According to RPBE//r2SCAN+rVV10, an inhibitor layer of hexamethyldisilazane (bound by SiMe3(NHSiMe3) → Si2C6H18N* + ½ H2) on clean W(110) surface (1.48 nm² cell) (remark: r2SCAN+rVV10 missed its lab check on layers' densities and losses; a molecule has in effect broken) has a saturated surface coverage, with filling stopped when sites run out or the energy gain per further molecule is more than 0.9 eV below that of the first of 2.7 molecules per nm².
According to r2SCAN+rVV10, an inhibitor layer of aniline (bound by aniline → C6H6N* + H*, opening a bond of the surface) on dehydrated amorphous SiO₂ with 1.4 free OH groups per nm² and strained, exposed Si atoms (1.45 nm² cell) (remark: this method missed its lab check on layers' densities and losses; one more molecule would fit; one patch of a glass that a learned potential made; sensitive to the site; the slab has a lower form) has a saturated surface coverage, with filling stopped when sites run out or the energy gain per further molecule is more than 1.2 eV below that of the first of 1.4 molecules per nm².
According to RPBE//r2SCAN+rVV10, an inhibitor layer of thiophene (bound by thiophene → C4H4S*) on bare Ru(0001) (1.57 nm² cell) (remark: r2SCAN+rVV10 missed its lab check on layers' densities and losses; a denser layer of further products may form) has a saturated surface coverage, with filling stopped when sites run out or the energy gain per further molecule is more than 2.2 eV below that of the first of 2.5 molecules per nm².
At the optB88-vdW//r2SCAN+rVV10 level, an inhibitor layer of butylamine (bound by BuNH2 + OH* → C4H10N* + H2O) on amorphous Al2O3 with 7.2 OH per nm² (1.11 nm² cell) (remark: r2SCAN+rVV10 missed its lab check on layers' densities and losses; one patch of a glass that a learned potential made; some protons have moved; the full layer is unfavourable at 200 °C and 100 Pa; the slab has a lower form) shows a saturated surface coverage, with filling stopped when sites run out or the energy gain per further molecule is more than 0.5 eV below that of the first of 3.6 molecules per nm².
According to r2SCAN+rVV10, an inhibitor layer of trichloro(propyl)silane (bound by Si(nPr)Cl3 + H* → SiC3H7Cl2* + HCl) on amorphous HfO₂ with 6.7 OH/nm² (1.19 nm² cell) (remark: this method missed its lab check on layers' densities and losses; one patch of a glass that a learned potential made) has a saturated surface coverage, with filling stopped when sites run out or the energy gain per further molecule is more than 0.8 eV below that of the first of 2.5 molecules per nm².